DFT results

At the PET-OMAD-S+D3(BJ) (machine-learned potential) level, ordered Mg0.25Cd0.75Te in P-4m2 shows a frequency of the lowest Γ-point optical mode (negative values denote imaginary frequencies) of 27.82 cm^-1.
According to GGA-PBEsol, CaMgYZn in P4mm has a frequency of the lowest Γ-point optical mode (negative values denote imaginary frequencies) of 116.0 cm^-1, a 300 K lattice-scattering resistivity in the basal plane of 45.56 μΩ-cm, a phonon-limited resistivity along the c axis at room temperature of 45.24 μΩ-cm, a λ of 0.397 and a mean free path l_e of conduction electrons at room temperature of 4.358 nm.
At the GGA-PBEsol level, HfIr2Ga intermetallic in I4/mmm (-2.4% biaxial strain in the (001) plane) shows a frequency of the lowest Γ-point optical mode (negative values denote imaginary frequencies) of 123.6 cm^-1.
According to HSE, ordered Hf0.5Zr0.5Li in P4mm has a frequency of the lowest Γ-point optical mode (negative values denote imaginary frequencies) of 144.1 cm^-1.
According to GGA-PBEsol, NiPd intermetallic in R-3m has a frequency of the lowest Γ-point optical mode (negative values denote imaginary frequencies) of 75.77 cm^-1.
According to CHGNet 0.3.0 (machine-learned potential), TaMo5 intermetallic in P2/m has a frequency of the lowest Γ-point optical mode (negative values denote imaginary frequencies) of 62.77 cm^-1.
According to GGA-PBEsol, BeAg2TiSe4 (beryllium silver titanium selenide) in I-42m has a frequency of the lowest Γ-point optical mode (negative values denote imaginary frequencies) of 40.10 cm^-1.
According to GGA-PBEsol, NaScPb2O6 in R3 (+1% biaxial strain in the (10-10) plane) has a frequency of the lowest Γ-point optical mode (negative values denote imaginary frequencies) of 117.7 cm^-1.
According to GGA-PBEsol, Al3As2Sb in P3m1 has a frequency of the lowest Γ-point optical mode (negative values denote imaginary frequencies) of 50.64 cm^-1, an average lattice thermal conductivity at room temperature of 33.26 W/(m·K), a lattice thermal conductivity perpendicular to the c axis at room temperature of 37.43 W/(m·K), a phonon thermal conductivity along the c-axis at room temperature of 24.94 W/(m·K) and a mean κ_lat of the monoisotopic crystal at room temperature of 33.64 W/(m·K).
At the HSE level, Cr3Si in Pm-3n (-3.6% biaxial strain in the (001) plane, other dimensions held) shows a frequency of the lowest Γ-point optical mode (negative values denote imaginary frequencies) of 240.0 cm^-1.
At the GGA-PBEsol level, ZrMnCoGe (zirconium manganese cobalt germanide) in F-43m (+1.5% biaxial strain in the (001) plane) shows a frequency of the lowest Γ-point optical mode (negative values denote imaginary frequencies) of 184.3 cm^-1.
According to MACE-MPA-0+D3(BJ) (machine-learned potential), tetragonal LiO2Y in I41/amd (remark: doubtful: it relaxed to a cell whose proportions differ from the given one's by over 8%) has a frequency of the lowest Γ-point optical mode (negative values denote imaginary frequencies) of 52.29 cm^-1.
At the PET-OMAD-S (machine-learned potential) level, BaMgCu intermetallic in P-6m2 shows a frequency of the lowest Γ-point optical mode (negative values denote imaginary frequencies) of 68.85 cm^-1.
According to GGA-PBEsol, AlBi3Ga3P in Pmm2 has a frequency of the lowest Γ-point optical mode (negative values denote imaginary frequencies) of 27.81 cm^-1.
According to HSE, TiPt5P in P4/mmm has a frequency of the lowest Γ-point optical mode (negative values denote imaginary frequencies) of 71.18 cm^-1.
At the PET-OMat-S (machine-learned potential) level, wurtzite-stannite CdCu2Se4Si shows a frequency of the lowest Γ-point optical mode (negative values denote imaginary frequencies) of 28.74 cm^-1.